[DFT-HSE06] 2H-aluminum nitride, germanium replacing aluminum next to a hydrogen interstitial, charge +1, spin 1/2, about Cs symmetry, nucleus: N with 4 Al at 1.89 to 1.93 Å and 1 H at 2.10 Å, 2.1 Å from the atom with the most spin (remark: this charge is never the stable one): ¹⁴N HFC principal value Aii (lowest in magnitude) = 9.82 MHz, ¹⁴N HFC principal value Aii (second largest in magnitude) = 9.84 MHz, principal ¹⁴N hyperfine coupling constant of largest magnitude = 21.2 MHz, core polarisation term of the ¹⁴N isotropic HFCC = -3.38 MHz